MACE-MPA-0 (machine-learned potential) predicts that SnSi$_5$ [P3m1] has a modulus of rigidity (Hill average) of 35.64 GPa, an aggregate Young's modulus Y (VRH) of 92.52 GPa, an elastic stiffness c11 of 127.2 GPa, an elastic stiffness c12 of 50.89 GPa, an elastic stiffness c13 of 45.57 GPa and an elastic stiffness c33 of 148.8 GPa.
SevenNet-0 (machine-learned potential) predicts that YHfNbO$_6$ [P$\bar{3}$1c] has a modulus of rigidity (Hill average) of 60.14 GPa, an aggregate Young's modulus Y (VRH) of 157.9 GPa, an elastic stiffness c11 of 259.1 GPa, an elastic stiffness c12 of 131.7 GPa, an elastic stiffness c13 of 99.78 GPa and an elastic stiffness c33 of 149.9 GPa.
PET-OMat-S (machine-learned potential) gives YCu$_2$As$_2$ [P$\bar{3}$m1] a modulus of rigidity (Hill average) of 31.65 GPa, an aggregate Young's modulus Y (VRH) of 84.86 GPa, an elastic stiffness c11 of 145.8 GPa, an elastic stiffness c12 of 60.30 GPa, an elastic stiffness c13 of 62.34 GPa and an elastic stiffness c33 of 138.0 GPa.
PET-OMat-S+D3(BJ) (machine-learned potential) predicts that Ba$_2$Sr$_2$AsSe$_2$I [P2/m] has a modulus of rigidity (Hill average) of 20.09 GPa, an aggregate Young's modulus Y (VRH) of 50.57 GPa, a maximum zone-centre phonon frequency ω$_{max}$ of the modelled cell of 151.9 cm-1, a Ba$_4$AsSe$_2$I–Sr$_4$AsSe$_2$I mixing energy (P2/m endmembers as reference) of 25.14 meV atom⁻¹, a Poisson's ratio (Voigt–Reuss–Hill average) of 0.258 and a longitudinal acoustic velocity (polycrystalline average) of 3.601 km/s.
PET-OMAD-S (machine-learned potential) gives ZrMoN$_2$ [P$\bar{6}$] a modulus of rigidity (Hill average) of 132.4 GPa, an aggregate Young's modulus Y (VRH) of 340.7 GPa, an elastic stiffness c11 of 413.3 GPa, an elastic stiffness c12 of 211.8 GPa, an elastic stiffness c13 of 153.6 GPa and an elastic stiffness c33 of 534.6 GPa.
MACE-MPA-0+D3(BJ) (machine-learned potential) gives Bi$_4$TeSO$_{12}$ [C222] (remark: doubtful: the cell is unstable against strain in DFT) a modulus of rigidity (Hill average) of 33.49 GPa, an aggregate Young's modulus Y (VRH) of 92.53 GPa, a Poisson's ratio (Voigt–Reuss–Hill average) of 0.382, a longitudinal acoustic velocity (polycrystalline average) of 4.749 km/s, an isotropic aggregate V$_S$ of 2.077 km/s and a Debye temperature from elastic wave velocities of 288.9 K.
PET-OMAD-S (machine-learned potential) gives CuZn2AlS4 [I-4] a modulus of rigidity (Hill average) of 33.41 GPa, an aggregate Young's modulus Y (VRH) of 88.13 GPa, an elastic stiffness c11 of 108.0 GPa, an elastic stiffness c12 of 68.24 GPa, an elastic stiffness c13 of 67.53 GPa and an elastic stiffness c33 of 107.6 GPa.
PBEsol predicts that Al$_3$Ga$_2$PAs$_4$ [Imm2] has a modulus of rigidity (Hill average) of 42.30 GPa, an aggregate Young's modulus Y (VRH) of 106.5 GPa, a Poisson's ratio (Voigt–Reuss–Hill average) of 0.260, a calculated Vickers hardness (empirical relation) of 6.387 GPa and a longitudinal acoustic velocity (polycrystalline average) of 5.628 km/s.
CAM-B3LYP gives C3 In1 Lu1 N6 [R3c] a modulus of rigidity (Hill average) of 30.46 GPa, an aggregate Young's modulus Y (VRH) of 81.71 GPa, a maximum zone-centre phonon frequency ω$_{max}$ of the modelled cell of 2318 cm-1, a Lu$_2$C$_3$N$_6$–In$_2$C$_3$N$_6$ mixing energy (R$\bar{3}$c endmembers as reference) of 8.250 meV atom⁻¹, a Poisson's ratio (Voigt–Reuss–Hill average) of 0.341 and a longitudinal acoustic velocity (polycrystalline average) of 5.499 km/s.
PET-MAD-S 1.6 (machine-learned potential) gives Ta$_3$Rh$_5$ [Amm2] a modulus of rigidity (Hill average) of 74.61 GPa, an aggregate Young's modulus Y (VRH) of 200.3 GPa, a Poisson's ratio (Voigt–Reuss–Hill average) of 0.343, a longitudinal acoustic velocity (polycrystalline average) of 4.631 km/s, an isotropic aggregate V$_S$ of 2.267 km/s and a Debye temperature from elastic wave velocities of 306.6 K.
PET-OMAD-S (machine-learned potential) gives AgMg$_2$GaSe$_4$ [I$\bar{4}$2m] a modulus of rigidity (Hill average) of 16.30 GPa, an aggregate Young's modulus Y (VRH) of 44.16 GPa, an elastic stiffness c11 of 65.53 GPa, an elastic stiffness c12 of 44.96 GPa, an elastic stiffness c13 of 43.29 GPa and an elastic stiffness c33 of 62.37 GPa.
SevenNet-0 (machine-learned potential) predicts that Ba$_2$CrSbSO$_5$ [I4mm] has a modulus of rigidity (Hill average) of 59.96 GPa, an aggregate Young's modulus Y (VRH) of 153.0 GPa, an elastic stiffness c11 of 261.8 GPa, an elastic stiffness c12 of 36.64 GPa, an elastic stiffness c13 of 59.11 GPa and an elastic stiffness c33 of 195.6 GPa.
PBEsol predicts that Tl$_2$Te$_5$ [I4/m] has a modulus of rigidity (Hill average) of 7.49 GPa, an aggregate Young's modulus Y (VRH) of 19.89 GPa, an elastic stiffness c11 of 39.00 GPa, an elastic stiffness c12 of 6.53 GPa, an elastic stiffness c13 of 9.63 GPa and an elastic stiffness c33 of 44.19 GPa.
PET-MAD-S 1.6 (machine-learned potential) predicts that ZrCuAl$_2$ [P4/mmm] has a modulus of rigidity (Hill average) of 70.60 GPa, an aggregate Young's modulus Y (VRH) of 173.3 GPa, an elastic stiffness c11 of 171.0 GPa, an elastic stiffness c12 of 77.41 GPa, an elastic stiffness c13 of 71.00 GPa and an elastic stiffness c33 of 173.3 GPa.
MACE-MPA-0 (machine-learned potential) gives YIn2Sc3O6 [C2/m] a modulus of rigidity (Hill average) of 38.96 GPa, an aggregate Young's modulus Y (VRH) of 103.1 GPa, a maximum zone-centre phonon frequency ω$_{max}$ of the modelled cell of 521.4 cm-1, an YScO$_2$–InScO$_2$ mixing energy (R$\bar{3}$m endmembers as reference) of -8.096 meV atom⁻¹, a Poisson's ratio (Voigt–Reuss–Hill average) of 0.323 and a longitudinal acoustic velocity (polycrystalline average) of 5.679 km/s.
MACE-MPA-0 (machine-learned potential) gives FeNi$_5$ [P4/mmm] a modulus of rigidity (Hill average) of 91.10 GPa, an aggregate Young's modulus Y (VRH) of 237.5 GPa, an elastic stiffness c11 of 348.1 GPa, an elastic stiffness c12 of 87.77 GPa, an elastic stiffness c13 of 166.3 GPa and an elastic stiffness c33 of 277.8 GPa.
PET-OMAD-S (machine-learned potential) gives Sc$_5$GaN$_6$ [Pmmm] a modulus of rigidity (Hill average) of 145.0 GPa, an aggregate Young's modulus Y (VRH) of 348.1 GPa, a Poisson's ratio (Voigt–Reuss–Hill average) of 0.200, a longitudinal acoustic velocity (polycrystalline average) of 8.964 km/s, an isotropic aggregate V$_S$ of 5.488 km/s and a Debye temperature from elastic wave velocities of 814.0 K.
PBEsol gives Ta3NbAsP3 [Cm] a modulus of rigidity (Hill average) of 117.6 GPa, an aggregate Young's modulus Y (VRH) of 296.8 GPa, a maximum zone-centre phonon frequency ω$_{max}$ of the modelled cell of 409.4 cm-1, a Nb$_4$AsP$_3$–Ta$_4$AsP$_3$ mixing energy (Cm endmembers as reference) of 0.410 meV atom⁻¹, a Poisson's ratio (Voigt–Reuss–Hill average) of 0.262 and a longitudinal acoustic velocity (polycrystalline average) of 5.884 km/s.
PET-MAD-S 1.6 (machine-learned potential) gives CuCd2GaSe4 [I-4] a modulus of rigidity (Hill average) of 20.49 GPa, an aggregate Young's modulus Y (VRH) of 54.78 GPa, an elastic stiffness c11 of 73.11 GPa, an elastic stiffness c12 of 48.00 GPa, an elastic stiffness c13 of 47.95 GPa and an elastic stiffness c33 of 69.58 GPa.
PET-OMAD-S (machine-learned potential) predicts that NbTa$_3$ [P4/mmm] has a modulus of rigidity (Hill average) of 22.45 GPa, an aggregate Young's modulus Y (VRH) of 64.49 GPa, an elastic stiffness c11 of 198.7 GPa, an elastic stiffness c12 of 150.9 GPa, an elastic stiffness c13 of 154.4 GPa and an elastic stiffness c33 of 197.0 GPa.
PET-MAD-S 1.6 (machine-learned potential) gives YCu$_2$P$_2$ [P$\bar{3}$m1] a modulus of rigidity (Hill average) of 56.42 GPa, an aggregate Young's modulus Y (VRH) of 142.6 GPa, an elastic stiffness c11 of 177.1 GPa, an elastic stiffness c12 of 52.69 GPa, an elastic stiffness c13 of 64.68 GPa and an elastic stiffness c33 of 189.4 GPa.
r2SCAN gives LuIrF$_6$ [R$\bar{3}$] a modulus of rigidity (Hill average) of 18.09 GPa, an aggregate Young's modulus Y (VRH) of 40.93 GPa, an elastic stiffness c11 of 34.63 GPa, an elastic stiffness c12 of -3.93 GPa and an elastic stiffness c13 of 20.95 GPa.
PBEsol predicts that FeNi$_2$HgN [P4/mmm] has a modulus of rigidity (Hill average) of 79.81 GPa, an aggregate Young's modulus Y (VRH) of 212.1 GPa, an elastic stiffness c11 of 312.6 GPa, an elastic stiffness c12 of 150.2 GPa, an elastic stiffness c13 of 144.7 GPa and an elastic stiffness c33 of 356.8 GPa.
PET-OMAD-S (machine-learned potential) predicts that CaPdAu4 [F-43m] has a modulus of rigidity (Hill average) of 42.51 GPa, an aggregate Young's modulus Y (VRH) of 114.6 GPa, an elastic stiffness c11 of 167.7 GPa, an elastic stiffness c12 of 104.2 GPa, an elastic stiffness c44 of 51.71 GPa and a Poisson's ratio (Voigt–Reuss–Hill average) of 0.348.
SevenNet-l3i5 (machine-learned potential) predicts that Sc$_4$Sb$_3$Se [Pmm2] has a modulus of rigidity (Hill average) of 31.13 GPa, an aggregate Young's modulus Y (VRH) of 81.21 GPa, a Poisson's ratio (Voigt–Reuss–Hill average) of 0.304, a longitudinal acoustic velocity (polycrystalline average) of 4.595 km/s, an isotropic aggregate V$_S$ of 2.436 km/s and a Debye temperature from elastic wave velocities of 278.3 K.
PET-OMAD-S (machine-learned potential) gives Y$_2$CuSn [P4/mmm] a modulus of rigidity (Hill average) of 29.60 GPa, an aggregate Young's modulus Y (VRH) of 77.37 GPa, an elastic stiffness c11 of 100.5 GPa, an elastic stiffness c12 of 32.05 GPa, an elastic stiffness c13 of 61.63 GPa and an elastic stiffness c33 of 97.87 GPa.
Stillinger-Weber (force field) predicts that Hg$_2$Zn$_2$SeS$_3$ [C2] has a modulus of rigidity (Hill average) of 26.26 GPa, an aggregate Young's modulus Y (VRH) of 70.22 GPa, a maximum zone-centre phonon frequency ω$_{max}$ of the modelled cell of 435.5 cm-1, a HgZnS$_2$–HgZnSe$_2$ mixing energy (I$\bar{4}$2d endmembers as reference) of 5.542 meV atom⁻¹, a Poisson's ratio (Voigt–Reuss–Hill average) of 0.337 and a longitudinal acoustic velocity (polycrystalline average) of 4.107 km/s.
PET-OMat-S (machine-learned potential) gives MgLaPtGe$_2$ [I$\bar{4}$m2] a modulus of rigidity (Hill average) of 48.33 GPa, an aggregate Young's modulus Y (VRH) of 122.9 GPa, an elastic stiffness c11 of 147.8 GPa, an elastic stiffness c12 of 54.63 GPa, an elastic stiffness c13 of 63.65 GPa and an elastic stiffness c33 of 148.8 GPa.
rev-vdW-DF2 predicts that LiTlS [P4/nmm] has a modulus of rigidity (Hill average) of 10.47 GPa, an aggregate Young's modulus Y (VRH) of 27.77 GPa, an elastic stiffness c11 of 59.41 GPa, an elastic stiffness c12 of 10.46 GPa and an elastic stiffness c13 of 20.75 GPa.
PET-OMat-S (machine-learned potential) predicts that NbMo$_7$ [I4/mmm] has a modulus of rigidity (Hill average) of 102.5 GPa, an aggregate Young's modulus Y (VRH) of 269.1 GPa, an elastic stiffness c11 of 368.7 GPa, an elastic stiffness c12 of 199.6 GPa, an elastic stiffness c13 of 147.6 GPa and an elastic stiffness c33 of 418.8 GPa.
PET-MAD-S 1.6 (machine-learned potential) gives MgPbSn2Te4 [P2/m] a modulus of rigidity (Hill average) of 22.78 GPa, an aggregate Young's modulus Y (VRH) of 57.65 GPa, a Poisson's ratio (Voigt–Reuss–Hill average) of 0.266, a longitudinal acoustic velocity (polycrystalline average) of 3.340 km/s, an isotropic aggregate V$_S$ of 1.887 km/s and a Debye temperature from elastic wave velocities of 197.3 K.
PBEsol gives MgZnSn2As4 [I-4] a modulus of rigidity (Hill average) of 25.93 GPa, an aggregate Young's modulus Y (VRH) of 67.35 GPa, an elastic stiffness c11 of 76.86 GPa, an elastic stiffness c12 of 44.70 GPa, an elastic stiffness c13 of 44.45 GPa and an elastic stiffness c33 of 80.76 GPa.